DFT results

At the vdW-DF-cx level, bertrandite (Be<sub>4</sub>Si<sub>2</sub>O<sub>7</sub>(OH)<sub>2</sub>) shows a formation energy of -2.54 eV per atom.
At the hybrid DFT (HSE06) level, trigonal cesium antimony chloride (space group #150) shows a formation energy of -1.51 eV per atom.
Experiment gives PrNi (Cmcm) a formation enthalpy of -56.2 kJ/mol, or -0.291 eV/atom (298 K, high temperature calorimetry). According to hybrid DFT (HSE06), intermetallic PrNi (space group #63) has a formation energy of -0.27 eV per atom.
In experiments on MnFe2O4 (Fd-3m), the formation enthalpy is -1228.8 kJ/mol (cubic, 298 K). At the rVV10 level, jacobsite (manganese ferrite) shows a formation energy of -1.49 eV per atom.
Measurements on MoSi2 (I4/mmm) find a formation enthalpy of -31.48 kcal/mol (298 K). At the PBE+D3 level, α-MoSi2 (space group I4/mmm) shows a formation energy of -0.63 eV per atom.
When MnS (Fm-3m) is measured, the formation enthalpy is -51.2 kcal/mol, or -1.11 eV/atom (α, 298 K). According to vdW-DF-cx, rocksalt manganese sulfide has a formation energy of -0.59 eV per atom.
According to SCAN, A15 niobium-germanium (space group #223) has a formation energy of -0.36 eV per atom.
At the revPBE+D3 level, delta-NaAsSe<sub>2</sub> (remark: it relaxed far from the starting structure) shows a formation energy of -0.54 eV per atom.